Calculated properties

[RPBE//rev-vdW-DF2] SiClOCH(CH3)2(ads) → CH3CH(CH3)O(ads) + SiCl(ads) on C54-TiSi2(131), Si/Ti-terminated, Miller indices referred to axes a < b < c (remark: not checked against measurements): reaction energy relative to isolated adsorbed species, without coadsorbate interactions = -0.25 eV
[HSE06 ΔSCF on r²SCAN+rVV10 geometries] bare Si(100), with buckled dimers (p(2×2)), N atom (bonded to 2 H and C, and to Si of the surface) of intact adsorbed EtNH2, coverage 0.85 per nm² (remark: not checked against measurements): core-level N 1s binding-energy shift (relative to N bonded to 2 H and C in gaseous EtNH2) = 1.59 eV
[PBEsol ΔSCF on r²SCAN+rVV10 geometries] bare Ta(110), Cl atom (in Cl3W; bonded to W, and to 3 Ta of the surface; one of 3 alike) of the adsorbed product of the step WCl4* → WCl3* + Cl* (earlier: WCl5 dissociates at its bond to Cl), coverage 0.81 per nm² (remark: not checked against measurements; the product may have lower forms): ΔBE(Cl 2p3/2) vs. Cl bonded to H in HCl(g) (adsorbate-free surface work function Φ added) = -2.37 eV
[rev-vdW-DF2] atomic O on the Rh(211) stepped surface, the most weakly bound atom of an adsorbed layer of 9.9 O atoms/nm² (7 per cell), with the others left on the surface, most stable site: signed vertical distance of O above the clean slab's top atoms = 0.26 angstrom, O–Rh nearest-neighbour distance = 1.96 angstrom, shortest distance from this oxygen atom to another oxygen atom of the layer = 2.75 angstrom, net Bader charge of O = -0.67 e
[r²SCAN+rVV10] parallel bilayer of H-WTe2 on GaS with its upper layer shifted 5/12 of the cell's long diagonal from AbbA AbA stacking, sites lettered from the bottom, anions in capitals, strained to a common lattice, AbbA BcB is at 1/3 (remark: not checked against measurements): energy relative to AbbA BcB stacking = 5.76 meV per unit cell, van der Waals gap (distance between facing atomic planes) = 3.501 angstrom, potential step ΔV (upper minus lower vacuum) = -32.6 mV
[transition-state theory on rev-vdW-DF2 on r²SCAN+rVV10 geometries] amorphous MgAl2O4 network, one N2 molecule (remark: not checked against measurements; a learned potential made the glass; uncertain by an order of magnitude or more; a real film may be far more permeable; in some cells a lower path may be missing, or what the saddle joins is unconfirmed, or the top is approximate, as no saddle converged, or the gas is partly an ion, which semilocal DFT favours): median log10 gas permeability over 5 cells (mol·m⁻¹·s⁻¹·Pa⁻¹, dilute limit, 25 °C) = -82.8, median log10 gas permeability over 5 cells (mol·m⁻¹·s⁻¹·Pa⁻¹, dilute limit, 200 °C) = -57.8, median log10 gas permeability over 5 cells (mol·m⁻¹·s⁻¹·Pa⁻¹, dilute limit, 400 °C) = -45.1
[r²SCAN on HSE06 geometries] β-Si3N4, hafnium–phosphorus complex (HfSi–PSi), charge 0, spin 1/2, about C1 symmetry, nucleus: Si with 4 N at 1.66 to 1.74 Å, 3.05 Å from the atom with the most spin (remark: this charge is never the stable one): atomic spin population (Voronoi partitioning) = 0.011 electrons
[r²SCAN with semicore states] amorphous In-Zn oxide (In:Zn = 2:1), In atom (bonded to 5 O at 2.07 to 2.23 Å) (the lower in coupling of 2 such), defect-free, quenched sample 5 (remark: such values missed their lab check, which had only other elements; a learned potential made the glass): ¹¹⁵In NMR quadrupolar coupling parameter C_Q = -289 MHz
[PBEsol at r²SCAN's lattice] ordered Hf0.5Zr0.5O2 (Pc, #7), substitutional magnesium impurity at the hafnium site (MgHf), polar orthorhombic phase, Hf and Zr in alternate (001) planes, charge -1, C1 symmetry, atom: the defect's Mg, with 7 O as neighbours: highest single-atom vibrational wavenumber with all other atoms frozen = 305 cm-1
[r²SCAN] amorphous 1:1:4 indium-gallium-zinc oxide, O atom (neighbours Ga at 1.91 Å (which has 4 O), Zn at 2.03 Å (4 O), Zn at 2.10 Å (4 O), Zn at 2.11 Å (4 O); 4.36 Å from the defect) at an O vacancy holding one H (charge 0; as H on metal; the missing O was bonded to 1 In and 2 Zn; nearest metals Zn at 1.6 Å, In at 2.1 Å, In at 2.5 Å, Ga at 3.0 Å and Zn at 3.0 Å) (remark: not checked against measurements; a learned potential made the glass; this form is never the stable one in HSE06): ¹⁷O a_iso = -45.8 MHz, ¹⁷O HFC tensor principal value of least magnitude = -38.1 MHz, principal ¹⁷O HFCC (middle in magnitude) = -38.2 MHz, largest-magnitude principal value of the ¹⁷O hyperfine tensor = -61.2 MHz
[ωB97X-D3(BJ)] post-reaction complex of the ligand exchange MoOF4 + TiCl4 → MoOClF3 + TiCl3F in the gas phase, singlet: Ti–F distance (bond formed in the reaction) = 1.84 angstrom, Mayer bond order of the new Ti–F bond made by the reaction = 0.63
[PBEsol ΔSCF on r²SCAN+rVV10 geometries] (101)-oriented α-cristobalite SiO2 with a single-silanol surface concentration of 4.9 × 10¹⁴ cm⁻², C atom (in C6H16O4V; bonded to H, O and 2 C; one of 2 alike) of the adsorbed product of the step O-VO(OiPr)2* + H2O → O-V(OH)2(OiPr)2* (earlier: VO(OiPr)3 binds at O-H and loses OiPr as iPrOH), coverage 0.61 per nm² (remark: not checked against measurements; the product may have lower forms): core-level C 1s binding-energy shift (relative to C bonded to H, O and 2 C in gaseous VO(OiPr)3) = 0.02 eV
[r²SCAN on HSE06 geometries] rutile TiO2, substitutional osmium impurity at the titanium site (OsTi), charge +2, spin 1, about C2h symmetry, nucleus: Os with 6 O at 1.87 to 1.95 Å, part of the defect and with the most spin (remark: transition-metal guests' couplings missed their lab check; the orbital term is left out, and may be large; the isotropic part lacks core polarization; in a test radical the isotropic part was over 25% off the all-electron value): dipolar hyperfine coupling constant T of ¹⁸⁹Os (A∥ = A_iso + 2T) = 33.3 MHz
[r²SCAN+rVV10] ZB AlN:Mg (Mg on 12.5% of cation sites, compensating V_N on 4.17% of N sites), stress-free, one quasi-random Al42Mg6N46 cell: mean net Bader charge of Al = 2.48 e, mean net Bader charge of Mg = 1.66 e, mean net Bader charge of N = -2.48 e
[dielectric-dependent range-separated hybrid r²SCAN] substitutional Zr on the B site (Zr_B) in freestanding monolayer h-BN (remark: the electrons may not be bound; such values missed their lab check): transition level ε(0/1-) measured from the VBM = 6.58 eV, absolute (0/-1) transition level (vacuum level = 0) = -1.26 eV
[r²SCAN] amorphous form of Ga2O3, Ga atom (with a share of the trapped electrons; neighbours O at 1.92, 1.95 and 1.97 Å; H at 1.95 Å; nearest metal Ga at 2.48 Å; 1.46 Å from the defect) at an O vacancy holding one H (charge -1; as H on metal; the missing O was bonded to 3 Ga; nearest metals Ga at 1.5 Å, Ga at 1.8 Å, Ga at 2.2 Å, Ga at 3.3 Å and Ga at 3.4 Å) (remark: a learned potential made the glass; metals trap two of the electrons): gain ΔNs in sphere-integrated s-state occupation, referenced to the same atom in the defect-free system = 0.10
[G0W0@ωB97X-D3(BJ)//ωB97X-D3(BJ)] gaseous Mg(OH)(OEt), name: ethoxo(hydroxo)magnesium (remark: not checked against measurements): negative of the energy of occupied level 8 relative to vacuum, counted from the highest, degenerate levels grouped = 19.9 eV, negative of the energy of occupied level 9 relative to vacuum, counted from the highest, degenerate levels grouped = 23.5 eV, negative of the energy of occupied level 10 relative to vacuum, counted from the highest, degenerate levels grouped = 29.4 eV
[r²SCAN+rVV10] uncovered (0001) face of ruthenium, band of the C-C stretch of CH3 bonded to C (the lower in wavenumber of 2 such; one mode per cell) at the reacting site after the step AlMe2(OiPr) → AlMe(OiPr)* + Me*, 1.0 nm² cell (remark: the product may have lower forms): average length of the stretching bonds = 1.516 angstrom, Cartesian IFC between the bonded atoms in the bond direction = 18.3 eV/Å², weight of the assigned motion in the band = 58 %
[HSE06 on r²SCAN geometries] a-Ga-Zn-O (cation ratio Ga:Zn = 1:2), O atom (bonded to 2 Ga and 1 Zn; 1.89 Å from the defect) at interstitial H (charge +1; as a hydroxyl; nearest metals Zn at 2.3 Å, Zn at 2.4 Å, Ga at 2.5 Å, Zn at 2.5 Å and Zn at 2.5 Å) (remark: such values missed their lab check; a learned potential made the glass): C_Q(¹⁷O) = 5.61 MHz
[rev-vdW-DF2 on r²SCAN+rVV10 geometries] amorphous SiOCN containing 11 atomic percent hydrogen (modeled as Si40O40N18C10H14), reaction Si-O + CH3OH → Si-OCH3 + H-O of one molecule with one Si-O bond, at one 1.64 Å bond picked as typical, with the attacked Si bonded to 2 O and 2 C, and the leaving O to 2 Si at an angle of 120° to the bond (remark: not checked against measurements; the glass is a bond-switching model): energy of the pre-reaction complex relative to the gas-phase molecule and the bare glass = -0.71 eV
[r²SCAN on HSE06 geometries] sapphire (Al2O3), substitutional molybdenum impurity at the aluminum site (MoAl), charge +1, spin 1, about C1 symmetry, nucleus: Al with 6 O at 1.85 to 1.98 Å, 3.55 Å from the atom with the most spin, mean of 2 alike (remark: the isotropic part lacks core polarization): isotropic hyperfine parameter a for ²⁷Al = 5.91 MHz, ²⁷Al anisotropic hyperfine constant b (A∥ = a + 2b) = 0.74 MHz
[G0W0@r²SCAN + r²SCAN relaxation energies] ordered In0.5Al0.5P (P-4m2, #115), substitutional arsenic impurity at the indium site (AsIn) (remark: not converged with the cell's size; not checked against measurements): transition level ε(2+/1+) measured from the VBM = 0.78 eV, transition level ε(1+/0) measured from the VBM = 1.18 eV
[r²SCAN molecular dynamics] 4H-SiC(0001) with one H on each top Si atom, recoil ejection of H from the surface, kick along the outward normal to the H atom, which has 1 H-Si bond to the surface and is outermost, 0.98 nm² cell at 0 K, one trajectory after a recoil of 4.075 eV: upward displacement of the H atom at 2.04 fs = 0.53 angstrom, upward displacement of the H atom at 4.68 fs = 1.06 angstrom, upward displacement of the H atom at 8.7 fs = 1.58 angstrom, upward displacement of the H atom at 13.47 fs = 2.01 angstrom
[r²SCAN] WC (P-6m2), WC-type structure, in shear on (11-22) along [11-2-3], other stresses relaxed: relative volume change at 21% shear strain = 3.1 %, relative volume change at 24.5% shear strain = 3.9 %, relative volume change at 28% shear strain = 5.0 %, relative volume change at 29.8% shear strain = 5.5 %, relative volume change at 31.5% shear strain = 6.4 %
[ωB97X-V] transition state for gas-phase ligand exchange between MoF6 and In(CH3)3 to give Mo(CH3)F5 and In(CH3)2F, singlet path: breaking Mo–F bond length = 1.91 angstrom, Mayer bond order for the Mo-F bond being cleaved = 0.70, breaking In–C bond length = 2.26 angstrom, Mayer bond order for the In-C bond being cleaved = 0.67, r(Mo–C) for the bond being formed = 2.94 angstrom, Mayer bond index for the forming Mo-C bond = 0.42
[ωB97X-D3(BJ)] protonolysis reaction PtCl2(CO)2(g) + H2O2(g) → Pt(OOH)Cl(CO)2(g) + HCl(g): newly formed Pt–O bond distance in product 1 = 1.96 angstrom, Mayer bond order of the new Pt-O bond in the first product = 0.76, net atomic charge of Pt in the first product by Hirshfeld partitioning = 0.36 e, newly formed H–Cl bond distance in product 2 = 1.28 angstrom, Mayer bond order of the second product's new hydrogen–chlorine bond = 0.99
[r²SCAN-D4/SMD//B3LYP-D4] the aqueous cleavage of the Si-C bond of SiF3-CH2Si(OH)3 (a cluster model of SiC or SiCO) by acid hydrolysis with H3O⁺, 3 further explicit waters, etchant at 1 mol/L, associative path (remark: this method missed its lab check; the change with temperature is unreliable; probably too high, as the hydronium must stay beside the bond): per-bond log10 TST rate (rate in s⁻¹) for 1 M etchant at T = 80 °C = -13.2, per-bond log10 TST rate (rate in s⁻¹) for 1 M etchant at T = 160 °C = -10.5
[RPBE//rev-vdW-DF2] reaction Pt(CH3)2(cod)* → Pt(CH3)(cod)* + CH3* on Pt(111), cod: 1,5-cyclooctadiene (remark: it probably has a faster way to split): ETS − E(gas-phase reactant) = 1.03 eV
[HSE06] m-HfO2, aluminum–lithium complex (Al_Hf–Li_i), charge +1, spin 1/2, about C1 symmetry, nucleus: Al with 5 O at 1.82 to 1.95 Å and 1 Li at 2.41 Å, part of the defect, 1.9 Å from the atom with the most spin: ²⁷Al CQ = 4.65 MHz, nuclear quadrupole coupling asymmetry η = 0.60, atomic spin population (Voronoi partitioning) = -0.005 electrons, s-orbital spin population in the atom's PAW sphere = -0.001 electrons, l = 1 component of the spin population in the atom's PAW sphere = -0.003 electrons, Nd↑ − Nd↓ in the atom's PAW sphere = -0.001 electrons
[transition-state theory on HSE06-D3(BJ)//r²SCAN+rVV10] H-covered InN(0001)-2×2 with N adatoms, reaction CH3(g) + H* → CH4(g) (abstraction by a radical) at a surface N adatom, 1.30 nm² cell (remark: r2SCAN+rVV10 missed its lab check on barriers; a higher saddle may lie on the way; an electron probably moves on adsorption; the barrier may be largely the molecule's release from another site; the surface has already gained unpaired spins): log10(k/s⁻¹) from the adsorbed state at 400 °C = 4.5, log10(k/s⁻¹) from the adsorbed state at 550 °C = 6.2, log10(k/s⁻¹) from the adsorbed state at 700 °C = 7.3
[harmonic transition-state theory on r²SCAN+rVV10//rev-vdW-DF2] reaction Mo(N(CH3)2)4* → Mo(CH3NCH2)(N(CH3)2)3* + H* on Si-terminated tetragonal MoSi2(112) precovered with 3.6 N(CH3)2 per nm², 1.65 nm² cell (remark: the same calculation in rev-vdW-DF2 missed its lab check on clean surfaces' barriers; may be too fast, as any rise to the separated fragments isn't counted): 200 °C forward rate constant, log10(k/s⁻¹) = 3.2, 300 °C forward rate constant, log10(k/s⁻¹) = 4.9, 400 °C forward rate constant, log10(k/s⁻¹) = 6.0, decadic logarithm of the reactive sticking coefficient at 300 °C in the absence of blocking by the layer = -7.0
[HSE06] rutile MgF2 (P42/mnm), Se on F's site, with the pure elements as reservoirs (remark: not checked against measurements): defect formation energy E^f for a mid-gap Fermi level = 8.19 eV, q minimizing the formation energy E_f(q) at EF = Eg/2 above the VBM = 0.00 e, E_f(q = +4, EF = E_VBM) = -2.73 eV, E_f(q = +3, EF = E_VBM) = -1.75 eV, E_f(q = +2, EF = E_VBM) = 1.12 eV, E_f(q = +1, EF = E_VBM) = 4.36 eV